Calculated properties

We ran r2SCAN meta-GGA on the (0001) surface plane of kagome iron monogermanide and found that its work function Φ is 5.04 eV.
When the (11-22) surface plane of Mg2HfTa3N6 (space group P63/mcm) is calculated with r2SCAN meta-GGA, the work function Φ is 4.08 eV.
When the (110) surface plane of ScIn2Sn (space group P4/mmm) is calculated with r2SCAN meta-GGA, the work function Φ is 3.95 eV.
When the (331) surface of Rh2TaGa (space group Fm-3m) is calculated with r2SCAN meta-GGA, the work function Φ is 4.83 eV.
When the (151) surface plane of YAu4Si2 (space group Cmmm) is calculated with r2SCAN meta-GGA, the work function Φ is 4.59 eV.
When the (001) surface of TiPdSi (space group Pnma) is calculated with r2SCAN meta-GGA, the work function Φ is 4.25 eV.
We ran r2SCAN meta-GGA on the (102) surface plane of Dy5Zn3 (space group I4/mcm) and found that its work function Φ is 3.33 eV.
When the (110) surface plane of Zr3Sb (space group I-4) is calculated with r2SCAN+rVV10, the work function Φ is 3.46 eV.
We ran r2SCAN meta-GGA on the (10-12) surface plane of NiAs-type niobium(II) sulfide and found that its work function Φ is 3.62 eV.
We ran r2SCAN meta-GGA on the (0001) surface of ThSc2Fe9 (space group R-3m) and found that its work function Φ is 3.16 eV.
When the (10-11) surface plane of La2RhGe3 (space group P6/mmm) is calculated with r2SCAN meta-GGA, the work function Φ is 3.07 eV.
When the (001) surface plane of CaIr2Ge2 (space group I4/mmm) is calculated with r2SCAN meta-GGA, the work function Φ is 2.27 eV.
When the (10-13) surface plane of GdAl2Si2 (space group P-3m1) is calculated with r2SCAN meta-GGA, the work function Φ is 4.17 eV.
We ran r2SCAN meta-GGA on the (411) surface of Fe5Zn4 (space group I4/mmm) and found that its work function Φ is 4.52 eV.
When the (201) surface plane of Fe3B2 (space group P4/mbm) is calculated with r2SCAN meta-GGA, the work function Φ is 5.01 eV.
When the (103) surface plane of ZrNiGe2 (space group P4/nmm) (nonmagnetic calculation) is calculated with DFT (PBEsol), the work function Φ is 4.40 eV.
We ran r2SCAN meta-GGA on the (100) surface plane of Ca13Al14 (space group C2/m) and found that its work function Φ is 3.41 eV.
When the (0001) surface of BiNi2Te2 (space group P63/mmc) (no spin) is calculated with r2SCAN+rVV10, the work function Φ is 4.92 eV.
When the (103) surface plane of Hf2Zn (space group I4/mmm) is calculated with r2SCAN meta-GGA, the work function Φ is 4.36 eV.
When the (311) surface of Au2TiAl (space group Fm-3m) is calculated with r2SCAN meta-GGA, the work function Φ is 4.25 eV.
We ran rev-vdW-DF2 on the (20-1) surface plane of distorted 1T-niobium(IV) telluride and found that its work function Φ is 5.05 eV.
We ran r2SCAN meta-GGA on the (211) surface plane of Pd2Se (space group Pnma) and found that its work function Φ is 5.10 eV.
We ran DFT (PBEsol) on the (110) surface plane of tetragonal pentamolybdenum trisilicide and found that its work function Φ is 4.79 eV.
We ran r2SCAN meta-GGA on the (01-12) surface of Pr2Co15Al2 (space group R-3m) and found that its work function Φ is 3.65 eV.
We ran r2SCAN meta-GGA on the (112) surface plane of Pt3CuZn4 (space group I4/mmm) and found that its work function Φ is 4.60 eV.
We ran r2SCAN meta-GGA on the (20-21) surface plane of Hf3Al (space group P63/mmc) and found that its work function Φ is 4.02 eV.
We ran r2SCAN meta-GGA on the (30-31) surface plane of CaCu5-type YCu5 (space group P6/mmm) and found that its work function Φ is 3.85 eV.
When the (111) surface of HoGeSi (space group Cmcm) is calculated with DFT-LDA, the work function Φ is 4.04 eV.
We ran r2SCAN meta-GGA on the (310) surface plane of CsCl-type DyAl and found that its work function Φ is 3.42 eV.
We ran r2SCAN meta-GGA on the (11-20) surface of IrZn15 (space group P-6m2) and found that its work function Φ is 4.11 eV.
We ran r2SCAN meta-GGA on the (001) surface plane of HoAu3 (space group Pmmn) and found that its work function Φ is 4.31 eV.
In the lab, the (100) surface of Ta (Im-3m) shows a work function of 4.15 eV (bcc, (100) face, mean of published values). We ran r2SCAN meta-GGA on the (100) surface plane of bcc elemental tantalum and found that its work function Φ is 3.77 eV.